Calculated properties

crystal & space group & system & method & result & measured \\
\hline
RuNiAl4 & R-3m & lattice parameters set to RuNiSi4 values & DFT (PBEsol) & density of states within about 0.2 eV of the Fermi level 0.498 states/eV per atom & - \\
Pd & - & - & DFT (PBEsol) & density of states within about 0.2 eV of the Fermi level 2.135 states/eV per atom; mean Fermi velocity 2.993 10⁵ m/s; shear modulus (Hill average) 57.69 GPa; Young's modulus (Hill average) 158.2 GPa; elastic constant C11 250.1 GPa; elastic constant C12 182.5 GPa & shear modulus 43 GPa (polycrystal), Young's modulus 117 GPa (fcc), C11 227.1 GPa (fcc, 298 K), C12 173 GPa (single crystal, 298 K) \\